Calculated properties

Formula; Symmetry; Method; Remark; Result
Ra2SrF6; P-62m; HSE06; without LO-TO splitting; highest zone-center phonon frequency 345 cm-1
VRuP; Pnma; r²SCAN; -; net magnetic moment 0.00 μB/atom
CsNa2Sb; Fm-3m; r²SCAN+rVV10; -; formation energy -0.53 eV/atom
PbGeO3; R-3; r²SCAN; -; "mean hole mass in r2SCAN 1.22 mₑ; density-of-states mass of the electrons 3.12 mₑ; electron mass in the lightest direction 0.78 mₑ; electron mass in the heaviest direction 1.52 mₑ; electrons' distance to the next band at their edge 1.05 eV; density-of-states mass of the holes 1.29 mₑ"
ordered TlBr0.75Cl0.25; P4/mmm; HSE06; -; calculated band gap 2.49 eV
KCeNiAcO6; F-43m; HSE06; -; calculated band gap 2.83 eV
LiMgPd2; Fm-3m; r²SCAN; -; "phonon-limited resistivity at 300 K along the best direction in r2SCAN 2.99 μΩ cm; ratio of the highest to the lowest resistivity by direction in r2SCAN 1; phonon-limited resistivity at 77 K by Ziman's formula 0.51 μΩ cm; rise of the phonon-limited resistivity with temperature at 300 K in r2SCAN 0.371 % per K; Drude lifetime of the electrons at 300 K in r2SCAN 37.0 fs; plasma energy in r2SCAN 6.64 eV"
TaOF3; Imm2; r²SCAN+rVV10; -; "lowest optical vibration -37 cm⁻¹; highest vibration at Γ, with the longitudinal shift 960 cm⁻¹"
LiZr2PTe2; R-3m; r²SCAN; -; formation energy -1.33 eV/atom
GeAsS; C2/m; r²SCAN+D4; -; formation energy -0.20 eV/atom
Ra2YBiO6; Fm-3m; r²SCAN; -; "density 8.58 g/cm³; cohesive energy 5.25 eV/atom"
IrCuGaAl; Cmme; phonons alone in PBEsol, at 300 K; -; mean free path of electrons at 300 K 42.8 nm